r2SCAN run on RhCuZn6 (space group Pmm2) finished: L* (CIELAB colour) = 81, CIE a* = 3, CIE b* = 7, metric chroma C*ab = 8
r2SCAN run on Th₃In₅ (space group Cmcm) finished: L* (CIELAB colour) = 81, CIE a* = -2, CIE b* = 1, metric chroma C*ab = 2